Calculated properties

Mo31SiS64 (P-6m2) | r2SCAN+rVV10 | heat of formation: -0.95 eV per atom
BPSi2 (I-42d) | HSEsol | heat of formation: -0.21 eV per atom
Se2Ta5 (I4/mmm) | optB86b-vdW | heat of formation: -0.40 eV per atom
Cu3La4Si (Pm) | DFT-r2SCAN | heat of formation: -0.30 eV per atom
Ag7Na6 (R-3m) | DFT-r2SCAN | heat of formation: -0.04 eV per atom
Ge3Nb4V (I4/mcm) | DFT-r2SCAN | heat of formation: -0.55 eV per atom
CaSnSr (Pnma), spin polarization neglected | DFT-r2SCAN | heat of formation: -0.71 eV per atom
Bi14S8Te13 (R3) | r2SCAN+rVV10 | heat of formation: -0.34 eV per atom
Ca3PbS4 (Pm-3m) | r2SCAN+rVV10 | heat of formation: -2.02 eV per atom
Mg2RhSi2 (C2/m) | DFT-r2SCAN | heat of formation: -0.50 eV per atom
As3H2NaO9 (P-1) | r2SCAN+rVV10 | heat of formation: -1.39 eV per atom
Ag2CdSiTe4 (I-4) | r2SCAN+rVV10 | heat of formation: -0.19 eV per atom
Eu2AuPb (P4/mmm) | DFT-r2SCAN | heat of formation: -0.78 eV per atom
FeNbTe2 (P2_1/c) | r2SCAN+rVV10 | heat of formation: -0.36 eV per atom
Ba2CuO4 (I4/mmm) | r2SCAN+rVV10 | heat of formation: -2.01 eV per atom
AlPt2Th (P6_3/mmc), spin polarization neglected | DFT-r2SCAN | heat of formation: -1.24 eV per atom